Formula	System	Theory	E_mix (reference: NbSnPtS6 and NbSnPtSe6 sheets of the same type) [meV per atom]
NbSnPtSe4S2	nanosheet	PET-MAD-S 1.6 (machine-learned potential)	3.506
NbSnPtSe2S4	nanosheet	PET-MAD-S 1.6 (machine-learned potential)	8.744